We ran PBE0-D3(BJ)/SMD//B3LYP-D4 on the aqueous reaction TiF3-OSi(OH)3 + HF (Ti–O cleavage, Ti silicate cluster model) (3 additional explicit waters, etchant concentration 1 mol/L, via initial coordination of the entering group to the metal) (remark: this method missed its lab check; the change with temperature is unreliable; the metal has fewer neighbors than in many solids, so may react far more easily than its film; the metal may hold too few waters; ωB97M-V's barriers on metals are below measured ones; forms with a further bridge, which can be much lower, were left out) and found that its common logarithm of the transition-state theory (TST) rate per bond per second in 1 molar etchant at 80 °C is 7.8.
When manganese substituting for nickel at the Σ5 (310)[001] symmetric tilt grain boundary in fluorite NiSi2 (solute swapped for a Ni atom 3.0 Å from the plane of the boundary, one per 0.92 nm² of boundary area) is calculated with r2SCAN meta-GGA (remark: not checked against measurements), the segregation energy from substitutional solution in the NiSi2 bulk (negative when the solute is bound) is 0.79 eV.
We ran LAK on r2SCAN geometries on GaAs (F-43m) with Sc replacing 3.12% of the Ga atoms (6.9×10²⁰ cm⁻³) (periodic dopants in charge state q = 0, undoped lattice parameters from r2SCAN, w/o SOC) (remark: not checked against measurements) and found that its shift of the valence band maximum on doping, referenced to the host atomic cores is -0.071 eV, its spectral weight retained by the valence band edge is 96 %, its Sc-projected weight of the valence-band edge is 3.8 %, its conduction-band shift ΔE_c relative to the undoped crystal, aligned at the host cores is 0.033 eV, its band-unfolding weight of the CBM state is 89 % and its atom-projected weight of Sc at the conduction band edge E_C is 0.0 %.
When the water-solvated [Zr(C6H10NO4)(OH)(H2O)2] complex (capped octahedral, singlet, ligand bound by 2 alcohol O, 1 amine N and 1 carboxyl O; ligand, in any protonation state: bicinate) is calculated with ωB97M-V/SMD//B3LYP-D4 with no outer waters, the lowest Wiberg bond order from Zr to the ligand's alcohol O is 0.72, the highest Wiberg bond order from Zr to the ligand's alcohol O is 0.82, the WBI(Zr–O_carboxyl) is 0.49, the Wiberg index of the zirconium–amine nitrogen bond is 0.30, the Wiberg bond order of the Zr–hydroxide bond is 0.70 and the smallest Wiberg bond order among the Zr–OH2 bonds is 0.26.